Computed values

Compound & Space group & System & Theory & Remark & Theoretical VBM–CBM gap [eV] \\
\hline
MgHfNbAg & P4mm & - & r²SCAN & - & 0.00 \\
Mn$_{8}$CoNi$_{3}$Al$_{4}$ & P-43m & +1.6% uniaxial strain along [110], other dimensions held & GGA-PBEsol & doubtful & 0.00 \\
Sr$_{5}$B$_{3}$O$_{9}$F & Cm & - & mBJ & - & 6.57 \\
InBi4Se7 & P-3m1 & +2% biaxial strain in the (0001) plane, other dimensions held & r²SCAN-L & - & 0.00 \\
Zn2SnC2 & Imm2 & - & LDA & - & 0.00 \\
In$_{3}$Ga$_{2}$As$_{3}$Sb$_{2}$ & Imm2 & -1.5% uniaxial strain along [010] & TM & - & 0.00 \\
AuCu$_{2}$GaTe$_{4}$ & Pmm2 & - & HSE & - & 0.00 \\
Zn$_{8}$SeTe$_{7}$ & Pmm2 & - & optB88-vdW+U & - & 1.05 \\
Hf2WSi2Ge & Cmmm & - & HSE & - & 0.00 \\
MnPtRh$_{2}$ & P4/mmm & at 2.5 GPa & r²SCAN & - & 0.00 \\
Fe$_{2}$P$_{2}$O$_{7}$ (ferrous pyrophosphate) & C2/m & +1% uniaxial strain along [010] & HSE & doubtful: this method may have relaxed the cell to another structure than the given one & 1.27 \\
MgSn$_{2}$Sb$_{2}$ & R-3m & on the lattice of MgSn2As2 & HSE & - & 0.00 \\
Mn$_{3}$Ni & I4/mmm & - & PBEsol+SOC & - & 0.00 \\
MnNi$_{3}$Te$_{2}$Se$_{2}$ & Cmm2 & - & PBEsol+DMFT & - & 0.00 \\
chalcopyrite CuBSe$_{2}$ & - & +1% biaxial strain in the (100) plane, other dimensions held & HSE & - & 2.49 \\
Ir$_{3}$Ni$_{3}$Ge$_{2}$Si$_{2}$ & Cm & - & vdW-DF3-opt1 & - & 0.00 \\